{"formula": "layered hexagonal (held flat) AlN with In on 8.33% of the cation sites and La on 8.33% of the cation sites", "case": "stress-free, one quasi-random Al40In4La4N48 cell", "xc": "HSE06 on r2SCAN+rVV10 geometries", "remark": "not checked against measurements", "relative energy with respect to the wurtzite phase [meV per formula unit]": 306.5}
{"formula": "zb-GaN:Li,Ta with Li on 12.5% and Ta on 12.5% of cation sites", "case": "stress-free, one quasi-random Ga36Li6Ta6N48 cell", "xc": "r2SCAN+rVV10", "remark": "not checked against measurements", "relative energy with respect to the wurtzite phase [meV per formula unit]": -49.0}
{"formula": "Zn0.67Mg0.33O in the flat-layer P6_3/mmc-type hexagonal structure (planarity imposed), 4.17% of cation sites occupied by Sr", "case": "stress-free, one quasi-random Zn30Mg16Sr2O48 cell", "xc": "PBEsol", "remark": "not checked against measurements", "relative energy with respect to the wurtzite phase [meV per formula unit]": 64.4}
{"formula": "zb-Al0.75Sc0.25N:Mg,Si with Mg on 4.17% and Si on 4.17% of cation sites", "case": "stress-free, one quasi-random Al32Sc12Si2Mg2N48 cell", "xc": "PBEsol", "remark": "not checked against measurements", "relative energy with respect to the wurtzite phase [meV per formula unit]": 103.4}
{"formula": "layered hexagonal (held flat) AlN with Y on 8.33% of the cation sites, with the dopants filling adjacent basal planes in turn", "case": "stress-free, Al44Y4N48 cell", "xc": "PBEsol", "remark": "not checked against measurements", "relative energy with respect to the wurtzite phase [meV per formula unit]": 183.4}
{"formula": "(In, Y)-codoped AlN in the rocksalt structure (16.7% and 16.7% of cation sites, respectively)", "case": "stress-free, one quasi-random Al32In8Y8N48 cell", "xc": "HSE06 on r2SCAN+rVV10 geometries", "remark": "the same calculation in r2SCAN+rVV10 missed its lab check", "relative energy with respect to the wurtzite phase [meV per formula unit]": 394.9}
{"formula": "La-doped rocksalt Zn0.67Mg0.33O with La on 12.5% of cation sites and charge-compensating cation vacancies on 6.25%", "case": "stress-free, one quasi-random Zn23Mg16La6O48 cell", "xc": "LDA", "remark": "the same calculation in r2SCAN+rVV10 missed its lab check", "relative energy with respect to the wurtzite phase [meV per formula unit]": 38.5}
{"formula": "zb-Al0.75Sc0.25N:Zn,Hf with Zn on 8.33% and Hf on 8.33% of cation sites", "case": "stress-free, one quasi-random Al28Sc12Hf4Zn4N48 cell", "xc": "HSE06 on r2SCAN+rVV10 geometries", "remark": "not checked against measurements", "relative energy with respect to the wurtzite phase [meV per formula unit]": 109.6}
{"formula": "Ce-doped rocksalt ZnO with Ce on 4.17% of cation sites and charge-compensating cation vacancies on 4.17%", "case": "stress-free, one quasi-random Zn44Ce2O48 cell", "xc": "r2SCAN+rVV10", "remark": "this method missed its lab check", "relative energy with respect to the wurtzite phase [meV per formula unit]": 120.3}
{"formula": "zinc blende GaN with Ca on 12.5% of the cation sites and Sn on 12.5% of the cation sites", "case": "stress-free, one quasi-random Ga36Ca6Sn6N48 cell", "xc": "LDA", "remark": "not checked against measurements", "relative energy with respect to the wurtzite phase [meV per formula unit]": 12.9}
{"formula": "(Mg, Mo)-codoped GaN in the rocksalt structure (25% and 8.33% of cation sites, respectively)", "case": "stress-free, one quasi-random Ga32Mg12Mo4N48 cell", "xc": "r2SCAN+rVV10", "remark": "this method missed its lab check", "relative energy with respect to the wurtzite phase [meV per formula unit]": 403.7}
{"formula": "layered hexagonal (held flat) AlN with Be on 8.33% of the cation sites and Hf on 8.33% of the cation sites", "case": "stress-free, one quasi-random Al40Be4Hf4N48 cell", "xc": "LDA", "remark": "not checked against measurements", "relative energy with respect to the wurtzite phase [meV per formula unit]": 140.3}
{"formula": "AlN:Mg,Ge (16.7 and 16.7 cat%, respectively), layered hexagonal structure with the layers fixed flat", "case": "stress-free, one quasi-random Al32Mg8Ge8N48 cell", "xc": "PBEsol", "remark": "not checked against measurements", "relative energy with respect to the wurtzite phase [meV per formula unit]": 217.2}
{"formula": "layered hexagonal (held flat) ZnO with Y on 12.5% of the cation sites and compensating vacancies on 6.25% of the cation sites", "case": "stress-free, one quasi-random Zn39Y6O48 cell", "xc": "PBEsol", "remark": "not checked against measurements", "relative energy with respect to the wurtzite phase [meV per formula unit]": 120.1}
{"formula": "As-substituted zinc blende Al0.75Sc0.25N (2.08% of anion sites)", "case": "stress-free, one quasi-random Al36Sc12N47As cell", "xc": "HSE06 on r2SCAN+rVV10 geometries", "remark": "not checked against measurements", "relative energy with respect to the wurtzite phase [meV per formula unit]": 104.2}
{"formula": "zb-AlN:Be,Zr with Be on 8.33% and Zr on 8.33% of cation sites", "case": "stress-free, one quasi-random Al40Be4Zr4N48 cell", "xc": "r²SCAN", "remark": "not checked against measurements", "relative energy with respect to the wurtzite phase [meV per formula unit]": 45.3}
{"formula": "(Be, Zr)-codoped AlN in the rocksalt structure (16.7% and 16.7% of cation sites, respectively)", "case": "stress-free, one quasi-random Al32Be8Zr8N48 cell", "xc": "PBEsol", "remark": "the same calculation in r2SCAN+rVV10 missed its lab check", "relative energy with respect to the wurtzite phase [meV per formula unit]": 160.9}
{"formula": "(Ca, Ge)-codoped AlN in the rocksalt structure (25% and 25% of cation sites, respectively)", "case": "stress-free, one quasi-random Al24Ca12Ge12N48 cell", "xc": "LDA", "remark": "the same calculation in r2SCAN+rVV10 missed its lab check", "relative energy with respect to the wurtzite phase [meV per formula unit]": 283.0}
{"formula": "zb-AlN:In,Lu with In on 4.17% and Lu on 4.17% of cation sites", "case": "stress-free, one quasi-random Al44In2Lu2N48 cell", "xc": "PBEsol", "remark": "not checked against measurements", "relative energy with respect to the wurtzite phase [meV per formula unit]": 46.1}
{"formula": "rocksalt Al0.67Sc0.33N co-doped with 8.33% Hf on the cation sublattice and 8.33% C on the anion sublattice", "case": "stress-free, one quasi-random Al28Sc16Hf4C4N44 cell", "xc": "r²SCAN", "remark": "the same calculation in r2SCAN+rVV10 missed its lab check", "relative energy with respect to the wurtzite phase [meV per formula unit]": 124.8}
{"formula": "AlN:B,Y (4.17 and 4.17 cat%, respectively), layered hexagonal structure with the layers fixed flat", "case": "stress-free, one quasi-random Al44B2Y2N48 cell", "xc": "LDA", "remark": "not checked against measurements", "relative energy with respect to the wurtzite phase [meV per formula unit]": 226.1}
{"formula": "zb-Al0.75Sc0.25N:Ca,Hf with Ca on 4.17% and Hf on 4.17% of cation sites", "case": "stress-free, one quasi-random Al32Sc12Hf2Ca2N48 cell", "xc": "r2SCAN+rVV10", "remark": "not checked against measurements", "relative energy with respect to the wurtzite phase [meV per formula unit]": 127.1}